DFT results

Compound & Symmetry & System & Theory & Result \\
\hline
Nb2CrRu & P4/mmm & (110) surface, 4.4 Å film & WC & DOS near E_F (about ±0.2 eV) 1.145 states/eV per atom; spin polarization near E_F -17.86 %; maximum local spin moment 1.956 μ_B \\
Rh2Ge & Pnma & (100) surface, 10.8 Å film & HSE06 & calculated energy gap 0.00 eV \\
CuNb2 & - & (001)-cut slab, ca. 9 Å thick & HSE06 & DOS near E_F (about ±0.2 eV) 0.762 states/eV per atom \\
VMoO5 (vanadyl molybdate) & Cm, monoclinic & (010) slab, 9.3 Å slab & PBEsol & surface energy per unit area 0.77 J/m2 \\